Pt2RhSn (P4/mmm, no. 123), +2.4% uniaxial strain parallel to [110] by PET-OMat-S (machine-learned potential) (remark: without LO-TO splitting) → highest zone-center phonon 182 cm-1
In2AsN (P4/mmm), at 6 GPa by r²SCAN (remark: without LO-TO splitting) → highest zone-center phonon 287 cm-1
Nb2Si2Ti (P4/mbm, no. 127) by PET-MAD-S 1.6 (machine-learned potential) (remark: without LO-TO splitting) → highest zone-center phonon 444 cm-1
Au2LaZn2 (I4/mmm, no. 139), ε = +1.5% along [001], all other strain components zero by MACE-MPA-0 (machine-learned potential) (remark: without LO-TO splitting) → highest zone-center phonon 135 cm-1